First-principles data

Task: estimate the HSE06 result for lanthanum palladium arsenide (LaPdAs) (space group F-43m).
Answer: formation energy -1.33 eV per atom

Task: estimate the PET-OMAD-S (machine-learned potential) result for Ga3As2Sb (space group Cmc21).
Answer: formation energy -0.23 eV per atom

Task: estimate the PET-MAD-S 1.6 (machine-learned potential) result for ordered KMgP0.5Sb0.5 (space group P4mm).
Answer: formation energy -0.77 eV per atom

Task: estimate the WC result for yttrium ruthenium gallium boride (YRu2Ga2B) (space group P4/mmm) (remark: doubtful: it includes the strain energy of another functional's geometry).
Answer: formation energy -0.61 eV per atom

Task: estimate the MACE-MPA-0 (machine-learned potential) result for hafnium ruthenium copper silicide (HfRuCuSi2) (space group I-4m2).
Answer: formation energy -0.56 eV per atom

Task: estimate the r2SCAN result for potassium lutetium indium bromide (KLuIn2Br6) (space group R3).
Answer: formation energy -1.64 eV per atom

Task: estimate the BEEF-vdW result for intermetallic TaAg2In (space group P2/m).
Answer: formation energy 0.32 eV per atom

Task: estimate the BLYP result for SrCa2Mg6Sb6 (space group P-31m).
Answer: formation energy -0.86 eV per atom

Q: What does LDA give for ordered Mg0.25Zn0.75Se0.75Te0.25 (space group R3m)?
A: The formation energy is -0.71 eV per atom.

Q: What does HSE06 give for KAgN2S6 (space group R3m) (remark: doubtful: it includes the strain energy of another functional's geometry)?
A: The formation energy is 0.37 eV per atom.

Task: estimate the SevenNet-l3i5 (machine-learned potential) result for Pb5ZnS6 (space group P-3m1).
Answer: formation energy -0.50 eV per atom

Task: estimate the PBEsol result for In4GaN3As2 (space group R3m).
Answer: formation energy 0.16 eV per atom

Q: What does r2SCAN+SOC give for IrCuGaAl (space group Cmme)?
A: The formation energy is -0.54 eV per atom.

Task: estimate the PBEsol+D3 result for Mg2SiSe4 (space group I-42m) (remark: doubtful: it relaxed to a cell whose proportions differ from the given one's by over 8%).
Answer: formation energy -0.90 eV per atom

Task: estimate the TPSS result for intermetallic RhIr2Mg3 (space group P4/mmm) (remark: doubtful: it includes the strain energy of another functional's geometry).
Answer: formation energy -0.27 eV per atom

Q: What does LDA give for calcium iron manganese phosphide (CaFeMnP2) (space group I-4m2) (remark: doubtful: it includes the strain energy of another functional's geometry)?
A: The formation energy is -0.97 eV per atom.

Task: estimate the r2SCAN+SOC result for Mg4S2SeTe (space group Amm2).
Answer: formation energy -1.42 eV per atom

Task: estimate the LDA result for intermetallic Sr5Mg (space group P4/mmm) (remark: doubtful: it includes the strain energy of another functional's geometry).
Answer: formation energy 0.02 eV per atom

Q: What does r2SCAN+rVV10 give for CaCo2GeP (space group I4mm)?
A: The formation energy is -0.66 eV per atom.

Q: What does SevenNet-0 (machine-learned potential) give for yttrium nitride (Y4N3) (space group I4/mmm)?
A: The formation energy is -1.42 eV per atom.

Q: What does PET-OMAD-S (machine-learned potential) give for SrAl2H2 (space group P-3m1)?
A: The formation energy is -0.33 eV per atom.

Task: estimate the HSE06 result for Ga2NP (space group Pmc2_1) (remark: doubtful: it includes the strain energy of another functional's geometry).
Answer: formation energy -0.37 eV per atom

Task: estimate the r2SCAN result for K2OsO2Cl4 (space group I4/mmm).
Answer: formation energy -1.48 eV per atom

Q: What does PET-OMAD-S (machine-learned potential) give for intermetallic ZnAl2SnBi4 (space group I-42m)?
A: The formation energy is 0.11 eV per atom.

Q: What does r2SCAN+D3(BJ) give for hafnium titanium niobium selenide (HfTiNbSe6) (space group R3)?
A: The formation energy is -1.24 eV per atom.

Task: estimate the optB88-vdW result for intermetallic RhSn2 (space group I4/mcm).
Answer: formation energy -0.18 eV per atom

Q: What does MS2 give for intermetallic SrPt3Ag2 (space group P6/mmm) (remark: doubtful: it includes the strain energy of another functional's geometry)?
A: The formation energy is -0.36 eV per atom.

Task: estimate the r2SCAN-L result for intermetallic Rh4Sn7Pb (space group P-43m).
Answer: formation energy -0.31 eV per atom

Q: What does r2SCAN+D3(BJ) give for In2SiGeO7 (space group P2_1)?
A: The formation energy is -2.20 eV per atom.

Task: estimate the LDA result for palladium silicide (Pd4Si) (space group Cmmm).
Answer: formation energy -0.47 eV per atom

Task: estimate the SevenNet-l3i5 (machine-learned potential) result for HfV3CN3 (space group Amm2).
Answer: formation energy -1.05 eV per atom

Q: What does PBEsol give for hafnium tantalum aluminum carbide (Hf2TaAlC4) (space group Pmmm)?
A: The formation energy is -0.55 eV per atom.